{"compound": "[Hg(C3H4N2)(OH)(H2O)2]⁺ dissolved in water", "system": "seesaw, singlet, ligand bound by 1 ring N, protonated at ring N; ligand, in any protonation state: pyrazole", "method": "B3LYP-D4/C-PCM with 12 explicit outer waters", "remark": "a structure keeps a stray imaginary mode", "mean bond length from Hg to the ligand's ring N [Å]": 2.074, "mean bond length from Hg to hydroxide [Å]": 2.013, "mean bond length from Hg to water [Å]": 2.741, "number of hydrogen bonds donated to the outer waters": 5, "number of hydrogen bonds accepted from the outer waters": 2}